DFT results

Crystal & Case & Theory & Remark & Lowest segregation energy, referenced to a substitutional site in bulk NiSi (negative values favour segregation) [eV] \\
\hline
Mn on the Si site at the (011) twin boundary in MnP-type NiSi & solute coverage of one atom per 0.66 nm² & GGA-PBEsol & not checked against measurements & 0.15 \\